Simulation summary

According to WC, Mg2LaPt2 (Fmmm) has a N(E) within ~0.4 eV of EF of 0.493 states/eV per atom.